Simulation summary

| compound | symmetry | theory | per-atom electron population of the occupied Se(4p) states | Se 4p-band center vs. VBM (occupied states) [eV] | per-atom electron population of the occupied O(2p) states | O 2p-band center vs. VBM (occupied states) [eV] |
|---|---|---|---|---|---|---|
| MgSeO4 | Cmcm, orthorhombic | DFT (r2SCAN) | 1.4 | -5.67 | 5.0 | -2.51 |